Computed values

Task: estimate the DFT (LDA) result for Pb substituting for Al (6-fold site) in Y3Ag2Al7 (C2/m) (1 in 21) (remark: doubtful: it includes the strain energy of another functional's geometry).
Answer: substitution energy 0.95 eV

Task: estimate the HISS result for a (100)-oriented ZrPd<sub>6</sub>Au<sub>2</sub> surface (#12) (4.2 Å film).
Answer: DOS near E<sub>F</sub> (about ±0.2 eV) 0.547 states/eV per atom